compound, space group, functional, net magnetization [μB/atom]
AlPd2Mg, "Fm-3m, #225", PBE, 0.0
Zr3P, "Pnma, #62", PBEsol, 0.0
PdYB4, "Cmmm, #65", PBE, 0.0
BaRbAs, "P63/mmc, #194", r2SCAN, 0.0
Rh4BaP12, "Im-3, #204", PBE, 0.0
InCuCs2Cl6, "Imm2, #44", r²SCAN+rVV10, 0.0
P3O4F5, P1, r²SCAN+D4, 0.0
FeCoNi2Al4, P4/mmm, r2SCAN, 0.4